According to PET-MAD-S 1.6 (machine-learned potential), an ultrathin sheet of BSb (biaxial in-plane strain ε = +2.4%) has an energy relative to the unstrained cell of 27.25 meV/atom and a mean in-plane stress, positive in tension of 2.865 N/m.
According to PET-OMat-S (machine-learned potential), LaSb₅O₁₂ in R3̄m ((0001) in-plane biaxial strain of +0.5%) has an energy relative to the unstrained cell of 0.523 meV/atom and a mean in-plane stress, positive in tension of 1.135 GPa.